We ran r2SCAN+D3(BJ) on metacinnabar (mercury(II) sulfide) and found that its relative total energy (P3221 phase taken as zero) is 34.19 meV per atom.